AlFe2Ti [P4/mmm, no. 123], (100) biaxial strain, ε_∥ = -2.25%, ε_⊥ = 0; PBEsol (remark: without LO-TO splitting); highest phonon wavenumber at q = 0 (without LO–TO splitting): 407 cm-1
Hg2Cd2MgSe5 [I-4m2, no. 119]; PET-OMAD-S (machine-learned potential) (remark: without LO-TO splitting); highest phonon wavenumber at q = 0 (without LO–TO splitting): 286 cm-1
PtLa2As2 [P63/mmc, no. 194]; PET-OMAD-S (machine-learned potential) (remark: without LO-TO splitting); highest phonon wavenumber at q = 0 (without LO–TO splitting): 206 cm-1
AlCoRuMo [Pmmm, no. 47]; HSE06 (remark: without LO-TO splitting); highest phonon wavenumber at q = 0 (without LO–TO splitting): 350 cm-1
GaCo4 [I4/m, no. 87]; MACE-MPA-0 (machine-learned potential) (remark: without LO-TO splitting); highest phonon wavenumber at q = 0 (without LO–TO splitting): 210 cm-1
Zn3STe2 [Imm2, no. 44]; PBEsol (remark: without LO-TO splitting); highest phonon wavenumber at q = 0 (without LO–TO splitting): 302 cm-1
TaTiCo3Cu [R3m]; PBEsol (remark: without LO-TO splitting); highest phonon wavenumber at q = 0 (without LO–TO splitting): 407 cm-1
FePd2Au [R-3m]; EAM (force field) (remark: without LO-TO splitting); highest phonon wavenumber at q = 0 (without LO–TO splitting): 232 cm-1